DFT results

At the r2SCAN ΔSCF on r2SCAN+rVV10 geometries level, a surface Al atom (bonded to 3 O, and to I of the adsorbate; 0.6 Å above the adsorbate-free surface's top heavy atom; one of 2 alike) beside reacted SiH2I2 (split into SiH (on O), H (on Al) and 2 × I (on Al)) on bare α-Al2O3(0001) (coverage 0.73 per nm²) (remark: its lab check passed, but had no case like this; other products may be lower) shows an Al 2p3/2 binding energy shift relative to the substrate peak of -0.48 eV, an Al 2p3/2 XPS shift due to initial-state effects, measured from the substrate's own peak of -0.50 eV and a final-state contribution to the Al 2p3/2 core-level shift relative to the substrate peak of 0.02 eV.